Computed values

single Ca atom on free-standing monolayer 1H-MoS2 with one S of the top layer substituted by O, landing site for approach from below by r2SCAN+rVV10 → Ca Bader charge 1.52 e, minimum Ca–S distance 2.62 Å, minimum Ca–Mo distance 3.34 Å
InN (P63mc), Ca on In's site at the inversion domain boundary of the type IDB* on (10-10), charge -1 by r2SCAN → Bader charge of Ca at the site nearest the fault plane 1.48 e, d_min(Ca–X) at the site nearest the fault plane, X = any neighboring atom 2.284 Å, Q_Bader(Ca), far from the fault 1.47 e, dNN(Ca) far from the fault 2.295 Å